Computed values

| Compound | Symmetry | Theory | Remark | Result |
|---|---|---|---|---|
| Hf3S4Se4Ti | P-3m1, no. 164 | rev-vdW-DF2 | - | density of electronic states g(E) within roughly 0.4 eV on either side of the Fermi level 0.194 states/eV per atom |
| Cd5MgSe6 | P-62m, no. 189 | vdW-DF-cx | - | cell volume per atom 27.1 Å^3/atom |
| Au3S3TeV | R3m, no. 160 | r²SCAN | - | calculated energy gap 0.74 eV |
| B6Cr2Sc | P6/mmm, no. 191 | PBEsol | - | v_t (polycrystal) 6.553 km/s; Debye temperature from elastic constants 1069 K |
| AgMnTe2 | R3m, no. 160 | LDA | not the ground state | density of electronic states g(E) within roughly 0.2 eV on either side of the Fermi level 0.757 states/eV per atom; Fermi velocity averaged over the Fermi surface 2.384 10⁵ m/s; spin polarization near E_F -32.93 %; maximum spin magnetic moment on a single atom 2.300 Bohr magnetons |
| Cl4Cu2Mg | Aem2, no. 39 | r2SCAN0 | - | calculated energy gap 3.86 eV |
| Ni2S | Cmcm, no. 63 | rVV10 | - | calculated energy gap 0.00 eV |
| Br6KMn | R-3, no. 148 | PBEsol | - | cell volume per atom 30.9 Å^3/atom |